## Cd2ZnSTe2 (No. 44)
DFT (PBEsol) results
calculated smallest direct gap: 0.532 eV

## V2AlZn5 (No. 21)
PBEsol+SOC results
density of states within about 0.4 eV of the Fermi level: 0.735 states/eV per atom
largest spin moment on one atom: 1.760 μB
largest orbital moment on one atom, in size: 0.029 μB

## Sc3AlB8 (No. 191)
DFT (r2SCAN) results
bulk modulus: 199 GPa

## LaNiCuGa (No. 160)
DFT (PBEsol) results
volume: 18.3 Å³ per atom

## Au4Al3 (No. 139)
r2SCAN+SOC results
density of states within about 0.2 eV of the Fermi level: 0.142 states/eV per atom

## Mo4Ni3 (No. 191)
DFT (PBEsol) results
volume: 13.1 Å³ per atom

## Ga3AlP2As2 (No. 25), under an applied pressure of 1 GPa
DFT (r2SCAN) results
remark: without LO-TO splitting
top optical phonon: 434 cm⁻¹

## Zr6AlO (R-3)
MACE-MPA-0 (machine-learned potential) results
shear modulus (Hill average): 24.49 GPa
Young's modulus (Hill average): 67.91 GPa
elastic constant C11: 154.3 GPa
elastic constant C12: 76.65 GPa
elastic constant C13: 61.44 GPa
elastic constant C33: 190.5 GPa

## AgCuAl2O4 (No. 187), (0001)-plane biaxial strain: -3.6%, cell clamped out of plane
LDA+U results
energy relative to the unstrained cell: 37.16 meV/atom
mean in-plane stress, positive in tension: -17.78 GPa

## Li2HgSiS3Te (No. 8)
MACE-MPA-0 (machine-learned potential) results
remark: without LO-TO splitting
top optical phonon: 478 cm⁻¹

## MgCu2Ga (P4/mmm), +2.4% shear strain between [100] and [001]
hybrid DFT (HSE06) results
lowest optical phonon at the zone centre (negative if imaginary): 77.41 cm⁻¹

## MgZn3S2Se2 (No. 160), -0.5% [0001] uniaxial strain
GW (G₀W₀@r2SCAN) results
calculated smallest direct gap: 2.954 eV

## VCoGe (F-43m)
CAM-B3LYP results
volume: 13.4 Å³ per atom

## Ba4PoTe3 (No. 221), biaxially strained by +0.8% in the (001) plane
DFT (PBEsol) results
lowest optical phonon at the zone centre (negative if imaginary): 35.98 cm⁻¹
mean electronic relative permittivity: 6.399
long-wavelength refractive index (mean over directions): 2.530

## P2Se (No. 11), biaxially strained by +0.75% in the (001) plane
rVV10 results
energy relative to the unstrained cell: 0.758 meV/atom
mean in-plane stress, positive in tension: 0.716 GPa

## Sr2CdH6 (No. 225)
DFT (r2SCAN) results
energy of formation: -0.31 eV per atom

## BaScSiF (P4/nmm), +1.5% biaxial strain in the (100) plane
GW (G₀W₀@r2SCAN) results
calculated smallest direct gap: 1.718 eV

## AuGaSe2O8 (No. 12)
RPA@r2SCAN results
energy of formation: -0.83 eV per atom

## CaLiYIn (F-43m)
BEEF-vdW results
bulk modulus: 37 GPa

## MgZnAl (No. 216)
DFT (PBEsol) results
resistivity at 300 K: 5.5 μΩ cm

## B20 PdAl, biaxially strained by +2% in the (001) plane
HSEsol results
lowest optical phonon at the zone centre (negative if imaginary): 122.3 cm⁻¹

## Zn6SeSTe4 (No. 23), biaxially strained by -2.4% in the (010) plane
hybrid DFT (HSE06) results
calculated smallest direct gap: 1.236 eV
energy relative to the unstrained cell: 9.841 meV/atom
mean in-plane stress, positive in tension: -2.842 GPa

## Nb2TiSiC4 (No. 156), +0.8% [11-20] uniaxial strain
DFT (r2SCAN) results
lowest optical phonon at the zone centre (negative if imaginary): 88.85 cm⁻¹

## Mg5PdIn (No. 123)
DFT (PBEsol) results
energy of formation: -0.28 eV per atom